We ran HSE06 hybrid DFT on AgCdGaTe3 (space group I-42d, No. 122) and found that its calculated smallest direct band-gap energy E_g,dir is 1.21 eV and its calculated band gap in the presence of spin-orbit coupling is 0.97 eV.
We ran HSE06 hybrid DFT on Na2CdSnS4 (space group I-4, No. 82) and found that its net magnetic moment μ is 0.0 μ_B/atom.
When MnNi7 (space group Fm-3m) is calculated with DFT (PBEsol), the crystal density is 9.12 g/cm^3, the energy relative to competing phases is 9 meV/atom and the Fermi-level density of states is 1.18 per eV per atom.
When Si3As4 (space group P-43m, No. 215) is calculated with r²SCAN+rVV10, the energy separation to the next conduction band at the CBM is 0.00 eV, the smallest energy separation to the next band among states near the valence band maximum is 0.04 eV, the lowest hole effective mass in any crystal direction is 0.36 mₑ, the m_h* along the heaviest direction is 0.36 mₑ, the absolute VBM offset between spin channels is 0.00 eV and the energy separation to the next band at the valence band maximum is 0.79 eV.
We ran r2SCAN meta-GGA on the (12-1) MoIn3Al8Sb12 surface (space group P1, No. 1) and found that its specific surface energy is 0.6 J/m^2.
We ran r2SCAN meta-GGA on the (110) YZr2N3 surface (space group I4/mmm, No. 139) (remark: on (110), with the saddle 0.67 eV below the gas) and found that its r2SCAN activation energy for H2O dissociation from the gas phase is 0.00 eV.
When ZnBeGe2N4 (space group I-4, No. 82) is calculated with r2SCAN meta-GGA, the donor level depth E_C − E_D (hydrogenic model) is 40.8 meV, the a_B* of a hydrogen-like donor is 18.0 Å and the total (electronic + ionic) dielectric constant ε_0 for screening of a point charge is 9.8.
When CaNiSi (space group P4/nmm, No. 129) is calculated with r2SCAN meta-GGA, the G is 43 GPa and the elastic modulus is 105 GPa.
When MgBe2Te3 (space group Cc, No. 9) is calculated with HSE06 hybrid DFT, the calculated E_g is 2.8 eV.
We ran HSE06 hybrid DFT on La7Ga16ZrO36 (space group P1, No. 1) and found that its calculated smallest direct band-gap energy E_g,dir is 1.84 eV.
We ran derived from the study of a defect (r²SCAN, against HSE06's band edges), and from the study of self-trapping (r²SCAN, with the carrier's self-interaction removed) on Al4SnO7 (space group Pmn21) and found that its reaction energy for replacement of a hole by a proton is -0.64 eV.
When Sc7In24SbS48 (space group R3, No. 146) is calculated with r²SCANh, the calculated band gap in the presence of spin-orbit coupling is 1.63 eV, the crystal density is 4.46 g/cm^3 and the energy relative to competing phases is 46 meV/atom.